Calculated properties

a mean-field microkinetic model on optB88-vdW//rev-vdW-DF2 (worse than guessing on published processes) predicts that thermal ALD of NiSi2 on Si-terminated NiSi2(111) using Ni(iPr-dad)2 followed by SiH3CH3 (doses: 10 Pa for 2 s then 100 Pa for 10 s, with 5 s purges, iPr-dad: 1,4-diisopropyl-1,4-diazabutadiene) (remark: this model missed its lab check; growth from the precursor alone may be false; the model has no sink for the precursor's carbon, so any that stays limits growth; saturation is unsure, as dense layers rebuild the surface; no growth of NiSi2, with solid C favoured; that may be false, as this functional puts deposition too far uphill; not yet steady) has a net number of Ni atoms deposited per unit area per cycle at 300 °C of 0.0062 atoms/nm² and a net number of Si atoms deposited per unit area per cycle at 300 °C of 0.012 atoms/nm².